Calculated properties

| compound | symmetry | case | method | result |
|---|---|---|---|---|
| silver mercury indium sulfide AgHg2InS4 | Cm | (0 1 0) slab, 4.1 Å film | r2SCAN meta-GGA | ionization energy 6.06 eV |
| Ba-Pt-In compound BaPt2In | P63/mmc | - | r2SCAN meta-GGA | calculated band gap 0.00 eV |
| hexagonal InGaO3 | P63/mmc | Pb substituting for In, 16.7% Pb | r2SCAN meta-GGA | lattice constant a 3.345 Å; lattice constant c 12.12 Å; mean distance from the doped site to its 6 nearest neighbours 2.336 Å; change in volume per atom 2.098 % |
| Y-Ni-Ga compound Y2Ni2Ga | Immm | (0 1 0) slab, 7.9 Å film | r2SCAN meta-GGA | mean distance to the nearest neighbour 2.534 Å; distance between the film's outermost nuclei 7.089 Å; shortest distance between two atoms 2.211 Å |